First-principles data

- FeSiTa (space group No. 62): r²SCAN mean formation energy of a set of vacancies 2.08 eV
- Zr3Ni6Al2 (space group Im-3m), interstitial B: r²SCAN B binding energy (one added atom) 1.41 eV, lattice volume expansion due to a single boron interstitial 4.3 Å3, ΔM_tot of the cell on adding one B atom 0.00 Bohr magnetons
- Sr23Ni24VO72 (space group P1): r2SCAN+U (remark: the magnetic order is undecided) magnetic moment per atom 0.03 μ_B/atom
- HgSbP (space group P3m1): r2SCAN+D4 shear modulus 10 GPa, E 26 GPa
- GeSbSeTe2 (space group No. 36), (001) face: r2SCAN+rVV10 surface energy σ 0.33 J/m²
- InMg3Rh (space group No. 63): r²SCAN volume per atom 19.5 Å3/atom
- As4CdGa4S (space group No. 160): HSE theoretical band gap 1.33 eV
- SrCa(CO3)2 (space group Pmc21): r2SCAN+rVV10 bulk modulus 80 GPa